First-principles data

crystal & symmetry & system & functional & result \\
\hline
hexagonal LaIr2P & P6_222 & - & DFT-r2SCAN & nearest neighbours (Ir–P) 2.30 Å; nearest neighbours (La–Ir) 3.08 Å \\
tetragonal La6FeBr10 & P4_1 & 57Fe Mössbauer spectrum & r2SCAN+rVV10 & isomer shift against α-iron (Fe) -0.57 mm/s; quadrupole splitting (Fe) 2.89 mm/s; field gradient Vzz (Fe) 17.3 ×10²¹ V/m²; field gradient's asymmetry (Fe) 0.08 \\